DFT results

Chevrel-phase KMo₆S₈, neutral O at an interstitial site, 30-atom cell, from the pure elements by GGA-PBEsol → energy of formation -0.54 eV
cubic PdSiSr(001) in P2₁3, 9.7 Å film by SCAN+rVV10 (remark: doubtful: it includes the strain energy of another functional's geometry) → surface energy γ 1.28 J m-2
trigonal Co₄Cu₃Ni₃ in P3m1, Al atom occupying a Co lattice site (site 3 of 4), 25% Al by HSE (remark: doubtful: the run may have ended in a false, metastable or unconverged electronic or spin state) → DOS within ~0.4 eV of EF 0.326 states/eV per atom, spin polarization near EF -28.51 %, total magnetic moment per cell 7.774 μB, maximum spin magnetic moment on a single atom 2.056 μB
tetragonal AuIn₂Ni₂(100) in P4/mbm, 3.4 Å film by vdW-DF3-opt2 → workfunction 4.44 eV
baddeleyite-type titanium dioxide in P2₁/c, Mg atom occupying a Ti lattice site, 1 in 8 by r²SCAN → total magnetic moment per cell 1.978 μB, maximum spin magnetic moment on a single atom 0.711 μB
Hf2CSe in R3m, Mo substituting for Hf (site 1 of 2), 1 in 14 by OFR2 (remark: doubtful: it includes the strain energy of another functional's geometry) → ΔE_sub 2.83 eV
rhombohedral AuBi₆Pd₃Sb₂ in R3̄, Ag atom occupying an Au lattice site, 1 in 4 by HSE03 → DOS within ~0.4 eV of EF 0.399 states/eV per atom
hexagonal As₃Sb₃Sc₁₀ in P6̄2m by r²SCAN → lattice parameter a 8.198 Å, lattice parameter c 5.814 Å
PbSnTe2 in R-3m, (11-20) surface, 9.0 Å film by HSE → valence band maximum below the vacuum level 4.81 eV
monoclinic BiSb₂ScTe₆ in Cm, neutral Sb vacancy defect (site 1 of 2), 30-atom cell by DFT-LDA (remark: doubtful: the moment doesn't fit the electron count, so bands are partly filled on this k-mesh) → total magnetic moment per cell 0.587 μB, maximum spin magnetic moment on a single atom 0.143 μB
hexagonal NiSb₃Ti₅ in P6₃/mcm, Hf atom occupying a Ti lattice site (8-fold site), 1 in 20 by r²SCAN+SOC (remark: doubtful: it includes the strain energy of another functional's geometry) → ΔE_sub 0.32 eV
monoclinic Mo₁₀PSi₅ in C2, neutral Mo vacancy defect (15-fold site), 32-atom cell by HSE → DOS within ~0.4 eV of EF 0.472 states/eV per atom